First-principles data

## chlorinated rutile TiO2(110), with 2.6 terminal Cl and 2.6 bridging Cl per nm², surface Ti atom (bonded to 5 O, and to O of the adsorbate; 2.5 Å below the adsorbate-free surface's top heavy atom) beside intact adsorbed HCOOH, adsorbed at an areal density of 0.87/nm²
r2SCAN on r2SCAN+rVV10 geometries results
ground-state q_Bader(Ti): 2.35 e